{"formula": "B20 PtAl", "sg": "P2_13, #198", "case": "+1.5% [110] uniaxial strain", "xc": "PBEsol", "average DOS within approximately ±0.2 eV of the Fermi level [states/eV per atom]": 0.204, "strain-induced change in total energy [meV/atom]": 2.085, "uniaxial stress (tension positive) [GPa]": 3.022}
{"formula": "Ti2WCr3", "sg": "P4/mmm, #123", "xc": "vdW-DF-cx", "average DOS within approximately ±0.2 eV of the Fermi level [states/eV per atom]": 1.224, "spin polarization ratio near the Fermi energy [%]": -28.72, "largest single-site spin moment (m_max) [Bohr magnetons]": 1.356}
{"formula": "Ga4NAs3", "sg": "Cm, #8", "xc": "rSCAN", "average DOS within approximately ±0.2 eV of the Fermi level [states/eV per atom]": 0.029}
{"formula": "Ba2Au5Sb2P", "sg": "P-4m2, #115", "xc": "vdW-DF3-opt2", "remark": "doubtful", "average DOS within approximately ±0.2 eV of the Fermi level [states/eV per atom]": 0.267}